| formula | space group | system | functional | calculated direct gap E<sub>g</sub>,dir [eV] |
|---|---|---|---|---|
| CsPbInCl6 | P312 | +0.75% biaxial strain in the (0001) plane | WC | 3.636 |
| Ge3As2Sb | C2/m | -1.5% biaxial strain in the (001) plane | HSEsol | 0.487 |